Calculated properties

When MgSiO₃ (magnesium metasilicate) (space group Ibam, no. 72) is calculated with r2SCAN, the low-frequency dielectric constant is 4.4. When MgSiO3 (phase not stated) is measured, the static permittivity is 6 (ceramic, at 1 MHz).
When Ga₅N₄Sb (space group R3m, no. 160) is calculated with r2SCAN, the E_form is -0.40 eV atom⁻¹.
We ran r2SCAN on Cs₂Li₂ThO₄ (space group C2/m, no. 12) (using the Rb₂Li₂ThO₄ cell parameters) (remark: without LO-TO splitting) and found that its top zone-centre optical mode is 584 cm⁻¹.
We ran r2SCAN on MgLa₂SiO₆ (space group I4/m, no. 87) ((001) plane strained biaxially by -2.4%) and found that its ε⊥ (normal to the (001) plane) is 1.845 %.
When ordered CdS₀.₆Se₀.₄ (space group I4̄m2, no. 119) is calculated with Stillinger-Weber (force field), the atomic volume is 25.9 Å³/atom.
When HfNi₂As₂ (space group P3̄m1, no. 164) is calculated with LDA, the DOS near EF (about ±0.2 eV) is 0.546 states/eV per atom.
We ran HSE06+BSE on ordered Hf₀.₅Zr₀.₅O₂ (space group Pc, no. 7) and found that its binding energy Eb of the lowest-energy direct exciton is 0.587 eV, its photon energy of the first optically allowed exciton resonance is 5.278 eV and its refractive index n at 589 nm with electron-hole interaction is 2.300.
We ran rVV10 on RuAl₃ (space group Pm3̄n, no. 223) and found that its DOS near EF (about ±0.2 eV) is 0.376 states/eV per atom.
We ran HSE06 on WO2 (space group Fm-3m) (+0.5% biaxial strain in the (001) plane) and found that its lowest zone-center optical phonon frequency (negative if imaginary) is -193.7 cm⁻¹.
We ran r2SCAN on Cd₃HgTl₄Cl₄ (space group I4̄2m, no. 121) ((001) plane strained biaxially by +2.4%) and found that its energy difference ΔE with respect to the unstrained lattice is 4.621 meV atom⁻¹ and its average in-plane stress (σxx + σyy)/2 (tensile > 0) is 1.011 GPa.
When Zr₂GaSb₃ (space group P4̄m2, no. 115) is calculated with SCAN, the atomic volume is 22.2 Å³/atom.
When Nb₃Fe (space group C2/m, no. 12) is calculated with PBEsol, the unit-cell parameter a is 6.273 Å, the b-axis lattice constant is 6.270 Å, the lattice parameter c is 3.172 Å, the crystal density is 8.906 g/cc, the average nearest-neighbour interatomic distance is 2.725 Å and the mean nearest-neighbour (NN) distance of iron for a coordination number of 8 is 2.726 Å.
When ZrSnSSe₃ (space group P3m1, no. 156) is calculated with HSE06+D3 (remark: without LO-TO splitting), the top zone-centre optical mode is 318 cm⁻¹.
We ran HISS+SOC on CdRuPdIn (space group F4̄3m, no. 216) (using the MgRuPdIn cell parameters) and found that its computed electronic band gap is 0.00 eV.
We ran PBEsol+DMFT on Ti2PtPdGa2 (space group P-6m2) and found that its largest screened d-shell local moment in the paramagnetic phase is 0.226 μ_B, its largest instantaneous d-shell magnetic moment is 1.620 μ_B and its ratio of the quasiparticle effective mass to the band mass is 1.211.
When PbCdSnS3 (space group P3m1) (-1.5% biaxial strain in the (0001) plane) is calculated with SevenNet-0 (machine-learned potential) (remark: without LO-TO splitting), the top zone-centre optical mode is 252 cm⁻¹.
We ran HSE06+D3 on C3BrN (space group P21/m) (at 3 GPa) and found that its computed electronic band gap is 4.31 eV.
We ran PBEsol+DMFT on Ti₂WMoS₂Se₆ (space group Pmm2, no. 25) ((010) plane strained biaxially by +1%) and found that its computed electronic band gap is 0.00 eV.
When VMoNbS₆ (space group Cm, no. 8) ((001) plane strained biaxially by +2%) is calculated with HSE06+D3(BJ) (remark: doubtful), the computed electronic band gap is 0.27 eV.
We ran WC on CaPd₂Ag₄ (space group I4/mmm, no. 139) and found that its DOS near EF (about ±0.2 eV) is 0.328 states/eV per atom.
When BeCuP (space group F4̄3m, no. 216) is calculated with GW (G0W0@r2SCAN), the computed smallest direct gap is 2.024 eV.
When HfTiHg (space group P4/nmm, no. 129) is calculated with r2SCAN, the lowest zone-center optical phonon frequency (negative if imaginary) is 61.43 cm⁻¹.
We ran r2SCAN+D3(BJ)-ATM on Mg₂Hf₃ZrIn₆ (space group I4mm, no. 107) and found that its DOS near EF (about ±0.4 eV) is 0.464 states/eV per atom and its ΔE_mix vs. P4/mmm MgHf₂In₃ and P4/mmm MgZr₂In₃ is 0.208 meV atom⁻¹.
When Ge2NiF6 (space group P-3) is calculated with rVV10, the E_form is -2.03 eV atom⁻¹.
When ordered YSe₀.₅S₀.₅ (space group R3m, no. 160) is calculated with LDA (remark: without LO-TO splitting), the top zone-centre optical mode is 336 cm⁻¹.
When Ca₂AgInS₄ (space group Cm, no. 8) is calculated with PBEsol, the hole effective mass (harmonic mean over directions) is 0.812 mₑ, the isotropic shear modulus μ (Hill approximation) is 10.24 GPa, the isotropic Young's modulus in the Voigt–Reuss–Hill (VRH) scheme is 27.44 GPa, the ν (Hill average) is 0.340 and the longitudinal wave speed cL in a polycrystal is 3.525 km s⁻¹.
When YCuSe₂ (space group R3̄m, no. 166) is calculated with PBEsol, the elastic tensor component C44 is -0.88 GPa.
We ran PBEsol on Ag₂BiGaS₄ (space group I4̄, no. 82) (using the Ag₂BiGaSe₄ cell parameters) and found that its low-frequency dielectric constant is 15.2.
When In3GaPAs3 (space group P3m1) is calculated with MS-B86bl, the atomic volume is 26.9 Å³/atom.
When Zr₄N₂SbS (space group P6̄m2, no. 187) is calculated with PBEsol, the computed electronic band gap is 0.00 eV.
When RbY2InS4 (space group P-6m2) (-1% biaxial strain in the (11-20) plane) is calculated with PBEsol, the low-frequency dielectric constant is 16.7.
We ran HSE06 on Sn₃Si₂C₃ (space group Fmm2, no. 42) and found that its lowest zone-center optical phonon frequency (negative if imaginary) is -127.9 cm⁻¹.